Crystal, Space group, Functional, Result
Mg2IrGa6, "P-3m1, #164", r²SCAN, Ir-5d N(E_F) per eV per Ir atom 0.35; Ga-4s N(E_F) per eV per Ga atom 0.077; Ga-4p N(E_F) per eV per Ga atom 0.23
Ta2Nb5Ir, "I4/mmm, #139", r²SCAN, Ta-5d N(E_F) per eV per Ta atom 0.56; Nb-4d N(E_F) per eV per Nb atom 0.57; Ir-5d N(E_F) per eV per Ir atom 0.22
La2Ir4GeAs3, "P-4m2, #115", r²SCAN, La-5d N(E_F) per eV per La atom 0.69; La-4f N(E_F) per eV per La atom 0.12; Ir-5d N(E_F) per eV per Ir atom 0.46; Ge-4s N(E_F) per eV per Ge atom 0.076; Ge-4p N(E_F) per eV per Ge atom 0.33; As-4s N(E_F) per eV per As atom 0.049
NiPdTe4, "P2/m, #10", r²SCAN+rVV10, Ni-3d N(E_F) per eV per Ni atom 0.56; Pd-4d N(E_F) per eV per Pd atom 0.29; Te-5s N(E_F) per eV per Te atom 0.030; Te-5p N(E_F) per eV per Te atom 0.44